Computed values

r2SCAN on HSE06 geometries gives a Sc(Zr) center in monoclinic zirconium oxide (charge 0, spin 1/2, about C1 symmetry, nucleus: O with 2 Zr at 2.02 to 2.13 Å and 1 Sc at 2.06 Å, 2.79 Å from the atom with the most spin) (remark: a lower, rearranged state exists; in a test radical the isotropic part was over 25% off the all-electron value) an isotropic ¹⁷O hyperfine coupling a of -7.57 MHz and an axial ¹⁷O hyperfine coupling b (A∥ = a + 2b) of -7.32 MHz.

LAK on r2SCAN geometries gives a Zn atom (bonded to 4 O; 3.71 Å from the defect) at an O vacancy (charge +2; the missing O was bonded to 2 In, 1 Ga and 1 Zn; nearest metals Ga at 2.1 Å, Zn at 2.4 Å, In at 2.4 Å, In at 2.7 Å and Ga at 3.0 Å) in amorphous InGaZnO_x (In/Ga/Zn molar ratio 2/1/2) (remark: such values missed their lab check; a learned potential made the glass; includes a lasting rearrangement of the glass) a quadrupole coupling C_Q of ⁶⁷Zn of 31.6 MHz.

HSE06 on r2SCAN geometries gives a Zn atom (bonded to 5 O; to 4 O without the defect; 3.50 Å from the defect) at an O vacancy holding one H (charge -1; as H on metal; the missing O was bonded to 1 Ga and 3 Zn; nearest metals Ga at 1.8 Å, Zn at 2.1 Å, Zn at 2.2 Å, Zn at 2.8 Å and Zn at 3.2 Å) in amorphous Ga-Zn oxide (Ga:Zn = 1:2) (remark: such values missed their lab check; a learned potential made the glass; metals trap two of the electrons, and in HSE06 such forms are almost never as stable as charge +1) a quadrupole coupling C_Q of ⁶⁷Zn of -18.2 MHz.

LDA gives a bilayer of MoSiGeN4 (N-Si-N-Mo-N-Ge-N from the bottom) on WSi2N4 sliding from AbBcBbA BcCaCcB to AbBcBbA CaAbAaC stacking (sites labeled bottom to top, uppercase for anions and lowercase for cations, strained to the same lattice parameter) (remark: not checked against measurements) a peak interlayer shear stress (out of AbBcBbA BcCaCcB stacking) of 443 MPa.

HSE06 (partly with r2SCAN force constants) + T-matrix predicts that Y on Ge's site in rutile GeO2 (space group P42/mnm) (charge -1) (remark: not checked against measurements; the defect's scattering is probably a little low; a charged defect's resonance can depend on the cell's size) has a lowest resonant phonon-scattering frequency (sharp or broad, from the scattering phase shifts) of 1.6 THz.

r2SCAN predicts that iron diffusing by the vacancy mechanism in AlSc (space group Pm-3m) (on the Al sublattice, in a pair with one Al vacancy) (remark: this method missed its lab check; the whole cell distorts, so it may depend on the cell's size; an upper bound) has an activation energy of diffusion at a fixed vacancy concentration of 2.80 eV.

RPBE on r2SCAN geometries gives Zn substituting for Ti at the I2 intrinsic stacking fault on (0001) in Ti (titanium) (space group P63/mmc) (remark: not checked against measurements) a segregation energy (on the site nearest the fault plane, negative if bound) of -0.180 eV.

r2SCAN ΔSCF on r2SCAN+rVV10 geometries predicts that a C atom (bonded to 3 H and N; one of 6 alike) of intact adsorbed SiH(NMe2)3 on dried amorphous SiO2 substrate with exposed, strained silicon sites and 1.4 × 10¹⁴ free OH groups per cm² (adsorption density 0.69 nm⁻²) (remark: not checked against measurements; one small patch, and a learned potential made the glass; the surface is metastable, as it has a lower form; at best metastable, as a reacted form is lower) has a core-level C 1s binding-energy shift (relative to C bonded to 3 H and N in gaseous SiH(NMe2)3) of 0.90 eV, an initial-state part of the C 1s shift (relative to C bonded to 3 H and N in gaseous SiH(NMe2)3) of 1.46 eV and a final-state (screening) part of the C 1s shift (relative to C bonded to 3 H and N in gaseous SiH(NMe2)3) of -0.56 eV.

LAK on r2SCAN geometries predicts that an O atom (bonded to 1 In and 3 Zn; 2.97 Å from the defect) at an O vacancy holding one H (charge -1; as H on metal; the missing O was bonded to 2 In, 1 Ga and 1 Zn; nearest metals Ga at 1.8 Å, In at 2.1 Å, In at 2.2 Å, Zn at 2.2 Å and In at 3.5 Å) in amorphous In-Ga-Zn oxide (In:Ga:Zn = 5:1:3) (remark: such values missed their lab check; a learned potential made the glass; it may ionize in a larger cell; metals trap two of the electrons, and in HSE06 such forms are almost never as stable as charge +1; the sign means little, as η is near 1) has a quadrupole coupling C_Q of ¹⁷O of 2.58 MHz.

G0W0@ωB97X-D3(BJ)//ωB97X-D3(BJ) gives gaseous IrHCl2 (name: dichlorohydridoiridium) (remark: not checked against measurements) a binding energy of occupied level 7 (counted from the highest, with levels of like energy grouped) of 12.0 eV, a binding energy of occupied level 8 (counted from the highest, with levels of like energy grouped) of 12.7 eV, a binding energy of occupied level 9 (counted from the highest, with levels of like energy grouped) of 12.8 eV, a binding energy of occupied level 10 (counted from the highest, with levels of like energy grouped) of 13.1 eV, a binding energy of occupied level 11 (counted from the highest, with levels of like energy grouped) of 14.0 eV and a binding energy of occupied level 12 (counted from the highest, with levels of like energy grouped) of 14.4 eV.

r2SCAN gives an O atom (bonded to 3 In; to 4 In without the defect; 2.95 Å from the defect) at an O vacancy holding one H (charge +1; as H on metal; the missing O was bonded to 1 In and 2 Zn; nearest metals Zn at 1.8 Å, Zn at 1.9 Å, In at 2.0 Å, In at 3.2 Å and In at 3.7 Å) in amorphous In-Zn-O with In:Zn = 5:1 (remark: such values missed their lab check; a learned potential made the glass; the sign means little, as η is near 1) a quadrupole coupling C_Q of ¹⁷O of 3.41 MHz and a field-gradient asymmetry η of 0.90.

PBEsol (partly with r2SCAN force constants) + T-matrix gives a Hf(Al) center in α-aluminium oxide (charge state +1) (remark: not checked against measurements; the defect's scattering is probably a little low; a charged defect's resonance can depend on the cell's size) a lowest resonant phonon-scattering frequency (sharp or broad, from the scattering phase shifts) of 3.3 THz.